First-principles data

compound & case & theory & remark & reaction energy for filling the oxygen vacancy with ½N$_{2}$ (charge state 0 → -1, Fermi level at the CBM, negative if favorable) [eV] & reaction energy for filling the oxygen vacancy with ½N$_{2}$ (charge state +2 → -1, Fermi level at the CBM, negative if favorable) [eV] \\
\hline
substitutional N on the O site in amorphous Ga-Zn-O (Ga:Zn = 1:1) & mean over sites & HSE06 (relaxed in HSE06) & a learned potential made the glass; not checked against measurements, and a related check on crystals missed & -0.43 & -1.74 \\